Calculated properties

[PBE0-D3(BJ) on r2SCAN+rVV10 geometries] non-crystalline Si4O5N2, reaction Si-N + H2O → Si-OH + H-N of one molecule with one Si-N bond, min. found across such bonds (remark: the same calculation in r2SCAN+rVV10 missed its lab check on reaction energies; a learned potential made the glass): energy of reaction from the separated gas molecule and glass, negative when energetically favored = -2.58 eV
[optB88-vdW//r2SCAN+rVV10] amorphous SiO2 with 4.1 OH per nm², reaction [C2H3O2]* + HfCpCl3 → Cl* + [C2H3O2]Hf(C5H5)Cl2 (HfCpCl3 = trichloro(cyclopentadienyl)hafnium) at a full inhibitor layer of acetic acid (bound by AcOH + OH* → C2H3O2* + H2O; 3.4 per nm²), 1.45 nm² cell (remark: not checked against measurements; one patch of a glass that a learned potential made; the slab has a lower form): reaction energy to the adsorbed products, relative to the separated reactants = -0.93 eV, overall reaction energy, separated reactants to separated products = 0.36 eV
[rev-vdW-DF2//r2SCAN+rVV10] (111) surface of silicon with one F atop every top-layer Si atom, etch step (*Si)3SiF + FNO(g) → (*Si)2SiF2 + *Si(NO) (FNO breaking the Si-Si back bond), 1.15 nm² surface cell (remark: not checked against measurements; other bonds change too): reaction energy from the separated reactants to the product = -2.59 eV
[optB88-vdW//rev-vdW-DF2] MoH(a) → Mo(a) + H(a) dissociation step on the Mo(321) facet (remark: this method puts whole depositions too far uphill): energy change of the surface reaction, each species adsorbed on its own = -0.10 eV
[rev-vdW-DF2//r2SCAN+rVV10] bare Ru(0001), reaction MoCl5 → MoCl4* + Cl* at a full inhibitor layer of aniline (bound by aniline → C6H6N* + ½ H2; 1.9 per nm²), 1.57 nm² cell (remark: not checked against measurements; other bonds change too; the inhibitors move aside, over an unknown barrier): reaction energy to the adsorbed products, relative to the separated reactants = -4.62 eV
[r2SCAN+rVV10//rev-vdW-DF2] the reaction SiF3N(CH3)2* → SiF2N(CH3)2* + F* on Si-terminated MnP-type RhSi(011) (axes b < a < c) (remark: not checked against measurements): energy change of the surface reaction, each species adsorbed on its own = -1.42 eV
[r2SCAN+rVV10] amorphous SiBCN with 8% H (modelled as Si28B24N54C8H10), reaction B-N + HF → B-F + H-N of one molecule with one B-N bond, at one 1.45 Å bond picked for a low transition state and for a low product, with the attacked B bonded to 3 N, and the leaving N to 1 H and 2 B at angles of 104° and 118° to the bond (remark: this method missed its lab check on reaction energies; the glass is a bond-switching model; this glass's gap and easiest reactions may be those of defects; the attacked bond doesn't fully break): energy of reaction from the separated gas molecule and glass, negative when energetically favored = -2.73 eV
[RPBE//r2SCAN+rVV10] otherwise H-covered 4H-SiC(0001), reaction SiCl3CH3(g) → SiCl2CH3* + Cl* (dissociative adsorption) at two neighbouring top atoms (bare Si and bare Si), 0.98 nm² cell (remark: not checked against measurements; its electronic state is in doubt): reaction energy relative to the separated reactants = -1.34 eV
[RPBE//rev-vdW-DF2] the reaction N2H4* + Cl* → NH2NH* + HCl* on Rh(111) precovered with 4.0 Cl per nm², 1.01 nm² cell (remark: not checked against measurements; an adsorbed state may be short-lived): energy change of the surface reaction, each species adsorbed on its own = 0.94 eV
[r2SCAN+rVV10] TiN (100), bare, reaction [C5H7O2]* + MoCp2H2 → H* + [C5H7O2]MoH(C5H5)2* (MoCp2H2 = bis(cyclopentadienyl)dihydridomolybdenum) at a full inhibitor layer of acetylacetone (enol) (bound by Hacac → C5H7O2* + ½ H2; 3.4 per nm²), less one molecule per cell,, 1.78 nm² supercell (remark: not checked against measurements; a spectator ligand has slipped on or left its metal): reaction energy to the adsorbed products, relative to the separated reactants = 2.28 eV
[RPBE//rev-vdW-DF2] reaction Al(CH3CH(CH2)CH3)(dmap)* → Al(CH3CH(CH2)CH3)* + dmap* on Al-terminated θ-CuAl2(001), dmap: 1-dimethylamino-2-propoxide (remark: this method puts whole depositions too far uphill): energy change of the surface reaction, each species adsorbed on its own = 0.22 eV
[r2SCAN+rVV10//rev-vdW-DF2] elementary step CHCHCHCHCCHO* + * → CCHCHCHCCHO* + H* on Ir(211) (remark: not checked against measurements): energy change of the surface reaction, each species adsorbed on its own = 0.01 eV
[r2SCAN+rVV10//rev-vdW-DF2] H–O bond scission of OH* to H* + O* over the Al termination of RuAl(100) (remark: not checked against measurements): energy change of the surface reaction, each species adsorbed on its own = 0.29 eV
[rev-vdW-DF2] the reaction CH2C* → CH2* + C* on Si/Ti-terminated C54-TiSi2(131) (axes a < b < c) (remark: not checked against measurements; the surface itself rearranges): energy change of the surface reaction, each species adsorbed on its own = 0.45 eV
[RPBE//r2SCAN+rVV10] disordered RuO2 layer on Ru(0001), with 3.8 OH per nm² (a model of ruthenium's native oxide), reaction O-H* + MoF6 → O-MoF5* + HF, 1.57 nm² cell (remark: not checked against measurements; a structure isn't fully relaxed; its electronic state is in doubt; one patch of a glass that a learned potential made; the reference surface relaxed to a lower form): reaction energy to the adsorbed products, relative to the separated reactants = 0.30 eV, overall reaction energy, separated reactants to separated products = 0.59 eV
[optB88-vdW//rev-vdW-DF2] CH2CH(ads) → C2H2(ads) + H(ads) on Al-terminated γ-TiAl(110) (remark: not checked against measurements): energy change of the surface reaction, each species adsorbed on its own = -0.61 eV
[ωB97M-V//r2SCAN+rVV10] amorphous Ta2O5 surface bearing 4.7 OH groups per nm², reaction O-H* + Ru(EtCp)2 → O-Ru(EtCp)* + EtCpH (Ru(EtCp)2 = bis(ethylcyclopentadienyl)ruthenium) at a full inhibitor layer of butanethiol (bound by BuSH + OH* → C4H9S* + H2O; 3.1 per nm²), 1.27 nm² supercell (remark: not checked against measurements; one patch of a glass that a learned potential made; the slab has a lower form): reaction energy to the adsorbed products, relative to the separated reactants = 0.69 eV
[rev-vdW-DF2] elementary step CH3N(C)CH2CNCH3* + * → CH3N(C)CH2CNCH2* + H* on Co(0001) (remark: not checked against measurements): energy change of the surface reaction, each species adsorbed on its own = 0.41 eV
[HSE06-D3(BJ)//r2SCAN+rVV10] amorphous InGaZnO4 surface bearing 6.9 OH groups per nm², reaction [C6H6N]* + MoO2Cl2 → Cl* + [C6H6N]MoO2Cl at a full inhibitor layer of aniline (bound by aniline + OH* → C6H6N* + H2O; 4.3 per nm²), less one molecule per cell,, 1.16 nm² supercell (remark: not checked against measurements; one patch of a glass that a learned potential made; the slab has a lower form): overall reaction energy, separated reactants to separated products = 0.85 eV
[optB88-vdW//rev-vdW-DF2] the reaction Ta(NH3)I* → TaI* + NH3* on N-terminated ε-TaN(10-11) (remark: this method puts whole depositions too far uphill): energy change of the surface reaction, each species adsorbed on its own = -0.29 eV
[optB88-vdW//rev-vdW-DF2] the reaction CH3N(CH)CCHN(CH2)CH2* → CH3N(C)CCHN(CH2)CH2* + H* on Ni-terminated δ-Ni2Si(100) (axes b < a < c) (remark: not checked against measurements): energy change of the surface reaction, each species adsorbed on its own = 0.56 eV
[optB88-vdW//r2SCAN+rVV10] AlN(0001) with 0.75 ML NH2 + 0.25 ML NH3 on the surface Al atoms, reaction N-H* + Ru(cymene)(chd) → N-Ru(chd)(cymene·H)* (Ru(cymene)(chd) = (1,3-cyclohexadiene)(p-cymene)ruthenium), 1.00 nm² supercell (remark: not checked against measurements; the path runs on past a lower product; the polar slab has an unscreened field): reaction energy to the adsorbed products, relative to the separated reactants = 0.93 eV
[optB88-vdW//rev-vdW-DF2] reaction Hf(CH3NCH2)(N(CH3)2)3* → Hf(N(CH3)2)3* + CH3NCH2* on Hf/N-terminated HfN(100) (remark: this method puts whole depositions too far uphill; the program warned about an electronic state): energy change of the surface reaction, each species adsorbed on its own = 0.59 eV
[optB88-vdW//rev-vdW-DF2] elementary step SiN(CH3)2* + * → N(CH3)2* + Si* on W(110) (remark: not checked against measurements): energy change of the surface reaction, each species adsorbed on its own = -0.31 eV